Computed values

Compound, Space group, Theory, Result
sodium strontium gallium phosphide NaSr2GaP3, C2/m, r²SCAN, mean Na Bader volume 9.9 Å^3; mean Sr Bader volume 19.7 Å^3; mean Ga Bader volume 14.6 Å^3; mean P Bader volume 34.7 Å^3
Ca2RhPtP2, Pmc21, r²SCAN, mean Ca Bader volume 13.2 Å^3; mean Rh Bader volume 22.5 Å^3; mean Pt Bader volume 25.4 Å^3; mean P Bader volume 21.3 Å^3
Mg-In compound Mg2In, P-1, r²SCAN, mean Mg Bader volume 10.0 Å^3; mean In Bader volume 47.4 Å^3
Au4Si, C2221, r²SCAN, mean Au Bader volume 20.3 Å^3; mean Si Bader volume 10.3 Å^3
Pu2Mo3Si4, P21/c, r²SCAN, mean Pu Bader volume 19.1 Å^3; mean Mo Bader volume 16.2 Å^3; mean Si Bader volume 16.3 Å^3
cesium lithium indium antimonide Cs2LiInSb2, Ibam, r2SCAN+rVV10, mean Cs Bader volume 41.4 Å^3; mean Li Bader volume 4.5 Å^3; mean In Bader volume 24.8 Å^3; mean Sb Bader volume 52.2 Å^3
Ba-Al compound BaAl2, C2/m, r²SCAN, mean Ba Bader volume 30.6 Å^3; mean Al Bader volume 28.4 Å^3
barium palladium bromide BaPdBr5, C2/c, r2SCAN+rVV10, mean Ba Bader volume 28.1 Å^3; mean Pd Bader volume 15.5 Å^3; mean Br Bader volume 31.9 Å^3
Zr-Rh-Pt-Zn compound Zr3RhPt2Zn3, P-62m, r²SCAN, mean Zr Bader volume 13.7 Å^3; mean Rh Bader volume 20.3 Å^3; mean Pt Bader volume 24.1 Å^3; mean Zn Bader volume 14.7 Å^3
Ca3Ag2Sn3, Cmcm, r²SCAN, mean Ca Bader volume 15.5 Å^3; mean Ag Bader volume 27.5 Å^3; mean Sn Bader volume 35.9 Å^3
rubidium copper thorium selenide Rb2Cu2ThSe4, C2/m, r2SCAN+rVV10, mean Rb Bader volume 27.7 Å^3; mean Cu Bader volume 14.7 Å^3; mean Th Bader volume 21.4 Å^3; mean Se Bader volume 33.3 Å^3
strontium zinc nitride SrZn2N2, P-3m1, r²SCAN, mean Sr Bader volume 16.0 Å^3; mean Zn Bader volume 11.2 Å^3; mean N Bader volume 14.3 Å^3